Computed values

1. tetragonal Mg3PtPd2 [P4/mmm, No. 123]: optB86b-vdW density of states within about 0.4 eV of the Fermi level 0.271 states/eV per atom
2. Mg4Ga4PN3 [I4mm]: GGA-PBEsol density of states within about 0.4 eV of the Fermi level 0.181 states/eV per atom, highest zone-centre vibration of the computed cell 699.5 cm⁻¹
3. In6Sb3Te2Se [C2/m], on the lattice of Y6Sb3Te2Se: LDA (VWN) density of states within about 0.4 eV of the Fermi level 0.412 states/eV per atom
4. orthorhombic ZrRu3O8 [Immm, No. 71], in the unit cell of TiRu3O8: HSE density of states within about 0.4 eV of the Fermi level 0.402 states/eV per atom
5. monoclinic Sc3S4 [C2/m, No. 12]: GGA-PBEsol density of states within about 0.4 eV of the Fermi level 0.282 states/eV per atom, shear modulus (Hill average) 50.02 GPa, Young's modulus (Hill average) 121.1 GPa, Poisson's ratio (Hill average) 0.211, longitudinal speed of sound in a polycrystal 6.500 km/s, transverse speed of sound in a polycrystal 3.934 km/s
6. hexagonal Nb3AlC2 [P63/mmc, No. 194]: HISS density of states within about 0.4 eV of the Fermi level 0.163 states/eV per atom
7. SrEuAu2P2 [Imm2]: SOGGA density of states within about 0.4 eV of the Fermi level 1.341 states/eV per atom, spin polarisation near the Fermi level 87.34 %, largest spin moment on one atom 6.546 μB
8. cubic Ti6In2CN [Fm-3m, No. 225]: GGA-PBEsol density of states within about 0.4 eV of the Fermi level 0.893 states/eV per atom, shear modulus (Hill average) 77.54 GPa, Young's modulus (Hill average) 200.9 GPa, highest zone-centre vibration of the computed cell 647.5 cm⁻¹, energy of mixing from Ti3InN and Ti3InC in the Pm-3m structure -4.815 meV/atom, Poisson's ratio (Hill average) 0.295
9. tetragonal VPt [P4/mmm, No. 123]: r²SCAN density of states within about 0.4 eV of the Fermi level 0.750 states/eV per atom
10. cubic SiPt [Pm-3m, No. 221]: r²SCAN density of states within about 0.4 eV of the Fermi level 0.331 states/eV per atom
11. orthorhombic RhNiMgIn [Pmmm, No. 47]: WC density of states within about 0.4 eV of the Fermi level 0.381 states/eV per atom
12. trigonal TiMoN2 [P312, No. 149]: DFT-LDA density of states within about 0.4 eV of the Fermi level 0.348 states/eV per atom
13. monoclinic Ba2La2Te3S [Cm, No. 8]: r²SCAN density of states within about 0.4 eV of the Fermi level 0.492 states/eV per atom, highest zone-centre vibration of the computed cell 191.7 cm⁻¹, energy of mixing from BaLaTe2 and BaLaS2 in the R-3m structure 30.02 meV/atom
14. monoclinic ZrWO4 [Pc, No. 7]: DFT-LDA density of states within about 0.4 eV of the Fermi level 0.372 states/eV per atom
15. Sc2AgGa3 [Pmm2]: GGA-PBEsol density of states within about 0.4 eV of the Fermi level 0.540 states/eV per atom, highest zone-centre vibration of the computed cell 258.5 cm⁻¹
16. rhombohedral MnS2 [R-3m, No. 166]: rVV10 density of states within about 0.4 eV of the Fermi level 0.359 states/eV per atom, spin polarisation near the Fermi level -22.65 %, largest spin moment on one atom 2.833 μB; vs experiment: MnS2 (Pa-3): ordered moment 5 μB (for Mn, 4.2 K)
17. cubic Co3Ni [Pm-3m, No. 221]: HSE density of states within about 0.4 eV of the Fermi level 0.421 states/eV per atom, spin polarisation near the Fermi level -48.22 %, largest spin moment on one atom 2.079 μB
18. HfV2AlIn3 [Fmm2]: r²SCAN density of states within about 0.4 eV of the Fermi level 0.567 states/eV per atom, highest zone-centre vibration of the computed cell 326.8 cm⁻¹, energy of mixing from HfV2In4 and HfV2Al4 in the I4/mmm structure 21.35 meV/atom
19. Hf5TiS6 [P-62m], +1% biaxial strain in the (0001) plane: r2SCAN+SOC density of states within about 0.4 eV of the Fermi level 0.133 states/eV per atom, energy relative to the unstrained cell 2.904 meV/atom, mean in-plane stress, positive in tension 2.751 GPa
20. trigonal ZrTaC2 [P-3m1, No. 164]: OFR2 density of states within about 0.4 eV of the Fermi level 0.255 states/eV per atom
21. tetragonal Y3PdAg2 [P4/mmm, No. 123]: GGA-PBEsol density of states within about 0.4 eV of the Fermi level 0.750 states/eV per atom
22. monoclinic Sc6P3TeSe2 [C2/m, No. 12], in the unit cell of Sc6As3TeSe2: r2SCAN+D3(BJ)-ATM+SOC density of states within about 0.4 eV of the Fermi level 0.426 states/eV per atom
23. AlB2-type YB2 [P6/mmm, No. 191]: r2SCAN+rVV10 density of states within about 0.4 eV of the Fermi level 0.295 states/eV per atom
24. trigonal CV2 [P-3m1, No. 164]: r²SCAN density of states within about 0.4 eV of the Fermi level 0.522 states/eV per atom